DFT results

hydroxylated α-cristobalite SiO2(101) (single silanols, 4.9 OH/nm²), band of the bend of OH bonded to Hf and Si (one mode per cell) at the reacting site after the step O-HfCl3* + tBuOH → O-HfCl2(OtBu)* + HCl (earlier: HfCl4 binds at O-H and loses Cl as HCl), in-plane cell area of 1.6 nm² by PBEsol (remark: not checked against measurements; the product may have lower forms; rough, from few k-points) => total in-plane IR intensity per cell (both components added) 42 km/mol
2H-molybdenum(IV) sulfide (P63/mmc), substitutional Er impurity at the Mo site by DD-RSH-CAM (remark: this method missed its lab check; 4f levels left out) => (-/2-) charge transition level below the CBM 0.52 eV
tungsten diselenide (WSe2), knocked-on tungsten atom, 2H polytype (6 Se neighbours), 150-atom box at 0 K on the r2SCAN+rVV10 lattice, knock-on aimed ~3° off one bond, into its partner, 3° from head-on at a bonded neighbour, 131° from the c axis, clearing the Se atom 2.5 Å ahead by 0.1 Å, single 17.2 eV knock-on run by PBEsol on r2SCAN geometries (remark: not checked against measurements) => excess potential energy ΔE_pot over the pristine lattice at the trajectory's highest-energy snapshot 14.23 eV
amorphous Ga-Zn-O with Ga:Zn = 1:5, O atom (bonded to 1 Ga and 2 Zn; 3.18 Å from the defect) at an O vacancy (charge 0; the missing O was bonded to 1 Ga and 3 Zn; nearest metals Zn at 1.6 Å, Ga at 1.6 Å, Zn at 2.4 Å, Zn at 2.4 Å and Ga at 3.2 Å) by r²SCAN (remark: not checked against measurements; a learned potential made the glass; with the core hole its sign may differ) => initial-state O 1s binding energy relative to the average for oxygen in the defect-free film -0.01 eV, defect-induced initial-state shift in the O 1s binding energy of the same atom 0.15 eV
atomic Cl adsorbed on Rh(211) precovered with 5.6 Cl per nm², 1.07 nm² cell by rev-vdW-DF2 => minimum adsorbate–surface Cl–Rh distance 2.38 Å
amorphous In-Zn-O with In:Zn = 2:1, O atom (bonded to 3 In and 1 Zn; 3.76 Å from the defect) at an O vacancy (charge +2; the missing O was bonded to 3 In and 1 Zn; nearest metals Zn at 2.0 Å, In at 2.4 Å, In at 2.5 Å, In at 2.6 Å and In at 3.3 Å) by HSE06 on r2SCAN geometries (remark: such values missed their lab check; a learned potential made the glass) => NQCC C_Q for ¹⁷O -1.83 MHz
Si2H6 on GaN(0001), top Ga atoms three-quarters OH-terminated and one-quarter H2O-terminated, molecularly adsorbed at 0.95 per nm² by r2SCAN+rVV10 (remark: the slab has an unscreened polarization field; the surface is metastable, as it has a lower form) => ΔE_vac on adsorption 0.05 eV
the gas-phase oxidative addition RhCp + HF → RhHCpF by PBE0-D3(BJ)//ωB97X-D3(BJ) (remark: the same calculation in ωB97M-V missed its lab check on activation energies) => enthalpy of activation at 298 K (singlet pathway, from separated reactants) 23.0 kJ/mol
palladium silicide (Pd2Si) (P-62m), chlorine trapped by the palladium vacancy, lowest in energy of the symmetry-distinct Pd sites by RPBE on rescaled r2SCAN geometries (remark: not checked against measurements) => log10 of the vacancy-to-host-atom ratio at which half of the chlorine is trapped at 100 °C -17.8, log10 of the vacancy-to-host-atom ratio at which half of the chlorine is trapped at 400 °C -10.4, log10 of the vacancy-to-host-atom ratio at which half of the chlorine is trapped at 800 °C -6.9
HfZrO4 (Pc), Al on Zr's site next to N on O's site, polar orthorhombic phase, Hf and Zr in alternate (001) planes, charge +3, spin 1/2, on the O site with 1 Hf and 2 Zr at a mean 2.11 Å, about C1 symmetry, nucleus: Zr with 7 O at 2.09 to 2.30 Å, 3.01 Å from the atom with the most spin by r2SCAN on HSE06 geometries => quadrupole interaction constant eQV_zz/h for zirconium-91 21.5 MHz, spin-up minus spin-down electron count in the atom's Voronoi cell 0.003 electrons
diniobium nitride (Nb2N) (P-31m), Be diffusing by the vacancy mechanism, Nb sublattice, paired with V_Nb, rich limits at the elemental references or the onset of spontaneous vacancy formation, other compounds not considered by r²SCAN (remark: this method missed its lab check; diffusion in real samples may be far faster) => activation energy for diffusion including vacancy formation in the niobium-rich limit 5.26 eV, activation energy for diffusion including vacancy formation in the nitrogen-rich limit 3.68 eV
Al2O3/In0.5Ga0.5As(001) stack (As-terminated substrate), added F atom (bonded to 1 Al at 1.77 Å; 0.5 Å into the amorphous Al2O3 from the interface) at an As dangling bond (backed by one Al, one Ga and one In) with added F (charge -2; 0.1 Å into the In0.5Ga0.5As from the interface) in a stack by PBEsol ΔSCF on HSE06 geometries (remark: atoms' shifts narrowly missed their lab check; one small model of the interface; the alloy is an ordered stand-in; the passivant doesn't stay bonded at the defect; the defect has rebonded away from its first site) => F 1s line position on the binding-energy scale (In0.5Ga0.5As VBM at zero, calibrated to one measured line) 684.78 eV
amorphous Ga-Zn-O with Ga:Zn = 1:2, Zn atom (neighbours O at 1.85, 1.86 and 2.00 Å; nearest metal Zn at 2.87 Å; 4.52 Å from the defect) at an O vacancy holding one H (charge 0; as H on metal; the missing O was bonded to 1 Ga and 2 Zn; nearest metals Zn at 1.7 Å, Ga at 1.9 Å, Zn at 2.3 Å, Zn at 3.2 Å and Zn at 3.4 Å) by HSE06 on r2SCAN geometries (remark: not checked against measurements; a learned potential made the glass; it may ionize in a larger cell; the isotropic part lacks core polarization; this form is never the stable one in HSE06) => ⁶⁷Zn Fermi contact coupling constant 18.2 MHz, ⁶⁷Zn hyperfine principal value (smallest in magnitude) 17.9 MHz, ⁶⁷Zn hyperfine principal value (intermediate in magnitude) 18.0 MHz, ⁶⁷Zn hyperfine coupling A_zz (largest-magnitude principal value) 18.9 MHz
zircon-type ZrSiO4, defect pair of a substitutional F impurity at the O site and a vacancy on the Zr sublattice, charge 0, spin 1/2, about C1 symmetry, nucleus: O with 1 Si at 1.61 Å and 2 Zr at 2.14 to 2.28 Å, 2.71 Å from the atom with the most spin by HSE06 (remark: this charge is never the stable one; the sign means little, as η is near 1) => ¹⁷O nuclear quadrupole coupling e²Qq/h -2.70 MHz, EFG asymmetry parameter η 0.99
hydroxylated hexagonal La2O3(0001), with 10.0 OH per nm², surface O atom (bonded to H and 2 La, and to Zn of the adsorbate; level with the adsorbate-free surface's top heavy atom; one of 3 alike) beside the adsorbed product of the step O-H* + ZnEt2 → O-ZnEt* + C2H6, coverage 0.83 per nm² by HSE06 ΔSCF on r2SCAN+rVV10 geometries (remark: its lab check passed, but had no case like this; one of several forms of this termination; the surface is metastable, as it has a lower form; the substrate's O line converged slowly; the product may have lower forms; a little less sure, as it converged slowly) => O 1s CLS relative to the substrate component 2.91 eV
InP (F-43m), ordered alloy with Bi on 1 of 8 P sites, neutral In8P7Bi cell of symmetry F-43m, in shear on (111) along [11-2], other stresses relaxed by r²SCAN => strain perpendicular to the slip plane at a shear strain of 35% -0.9 %, strain perpendicular to the slip plane at a shear strain of 38.5% -1.0 %, strain perpendicular to the slip plane at a shear strain of 42% -1.2 %